Calculated properties

Calculations on a Fe atom (in C8H17FeN2; bonded to 2 N, and to 2 O of the surface) of the adsorbed product of the step O-H* + Fe(iPr-amd)2 → O-Fe(iPr-amd)* + HiPr-amd (iPr-amd = N,N'-diisopropylacetamidinato) on (101) face of alpha-cristobalite SiO2 carrying 4.9 hydroxyls per square nanometre as single silanols (adsorbed at a surface density of 0.61 × 10¹⁴ per cm²) with PBEsol ΔSCF on r²SCAN+rVV10 geometries (remark: not checked against measurements; the product may have lower forms; less sure, as electrons probably drifted into a level that the hole pulls down; about the mean of a spin-split line; functionals disagree widely; less sure for a transition metal in a compound) yield a core-level Fe 2p3/2 binding-energy shift (relative to Fe bonded to 5 C in gaseous Fe(CO)5) of -2.04 eV.